Computed values

compound & symmetry & method & result \\
\hline
C₁₈H₁₆N₂S₄ & P2₁/c, no. 14 & r2SCAN+rVV10 & hole mass (along b) 2.4 m_e; hole mass (at 5° from [10−1]) 18 m_e \\
C24H24CoN6O4 & P-1 & r2SCAN+rVV10 & hole mass (along a) 4.5 m_e \\
NaCrTiO₄ & Imma, no. 74 & r2SCAN+U & hole mass (along b) 6.4 m_e; hole mass (along a) 8.6 m_e \\
CuCd₂(AsO₄)₂ & P1̄, no. 2 & DFT (r2SCAN) & hole mass (at 6° from a) 3.3 m_e; hole mass (at 5° from [01−1]) 40 m_e \\
C₁₆H₁₆BrNO₄ & Cc, no. 9 & r2SCAN+rVV10 & hole mass (along b) 6.9 m_e; hole mass (at 11° from c) 10 m_e; hole mass (at 11° from the normal to the bc plane) 19 m_e \\
C₅H₉CuNO₅ & P1̄, no. 2 & r2SCAN+rVV10 & hole mass (along a) 29 m_e \\
In₂SnBr₂Cl₂ & C2/m, no. 12 & r2SCAN+rVV10 & hole mass (at 10° from a) 0.52 m_e; hole mass (along b) 0.83 m_e; hole mass (at 10° from the normal to the ab plane) 1.9 m_e \\
ErMgInS₄ & Imma, no. 74 & DFT (r2SCAN) & hole mass (along b) 0.83 m_e; hole mass (along c) 1.1 m_e; hole mass (along a) 1.4 m_e \\
K₄Ho₃BiTe₈ & R3̄m, no. 166 & r2SCAN+rVV10 & hole mass (in the ab plane) 0.50 m_e; hole mass (along c) 3.0 m_e \\
Ti2I3Cl & Pmn21 & r2SCAN+U+rVV10 & hole mass (along a) 5.4 m_e; hole mass (along b) 8.9 m_e \\
ordered Rb₀.₅K₀.₅Fe₂S₃ & Amm2, no. 38 & DFT (r2SCAN) & hole mass (along a) 3.8 m_e; hole mass (along c) 16 m_e; hole mass (along b) 17 m_e \\
HgSnS & P3m1, no. 156 & r2SCAN+rVV10 & hole mass (in the ab plane) 3.5 m_e; hole mass (along c) 0.13 m_e \\
SbAsO4 & P21/m & r2SCAN+rVV10 & hole mass (along b) 0.48 m_e; hole mass (at 4° from c) 1.2 m_e; hole mass (at 4° from the normal to the bc plane) 8.0 m_e \\
Na₃AlAs₂ & Ibam, no. 72 & DFT (r2SCAN) & hole mass (along c) 0.64 m_e; hole mass (along a) 2.7 m_e; hole mass (along b) 2.9 m_e \\
C₁₃H₁₄FNO₆ & P1̄, no. 2 & r2SCAN+rVV10 & hole mass (at 6° from a) 2.9 m_e; hole mass (at 9° from the normal to the ac plane) 15 m_e \\
GaGeBr₃ & Cmcm, no. 63 & r2SCAN+rVV10 & hole mass (along c) 0.42 m_e; hole mass (along a) 0.49 m_e; hole mass (along b) 0.90 m_e \\